compound, system, method, remark, result
"Si(100)-(2×1), with one H on each dimer atom", "etch step (*Si)SiBr3 → *SiBr + SiBr2(g) (SiBr2 leaving; once the site has reacted with 2 HBr), 1.18 nm² cell", transition-state theory on HSE06-D3(BJ)//r²SCAN+rVV10 with a CCSD(T) cluster correction, r2SCAN+rVV10 missed its lab check on barriers; the products lie above the transition state; the saddle may be that of another motion, log10 of the rate constant of crossing the barrier in s⁻¹ (25 °C) -10.6; log10 of the rate constant of crossing the barrier in s⁻¹ (250 °C) -0.4; log10 of the rate constant of crossing the barrier in s⁻¹ (600 °C) 5.0
α-cristobalite SiO₂(101) surface with 2.4 trimethylsiloxy groups/nm² and 2.4 OH/nm², "etch step (*O)Si(CH3)3 + HCl(g) + H2O(g) → (*O)SiCl(CH3)2 + CH4(g) + H2O(g) (HCl replacing CH3, with H2O as the proton's relay), 1.63 nm² cell", transition-state theory on ωB97M-V//r²SCAN+rVV10 with a CCSD(T) cluster correction, r2SCAN+rVV10 missed its lab check on barriers; a higher saddle may lie on the way, "log10 of the rate constant of crossing the barrier in s⁻¹ (from the adsorbed state, 25 °C) -30.2; log10 of the rate constant of crossing the barrier in s⁻¹ (from the adsorbed state, 250 °C) -11.8; log10 of the rate constant of crossing the barrier in s⁻¹ (from the adsorbed state, 600 °C) -2.0"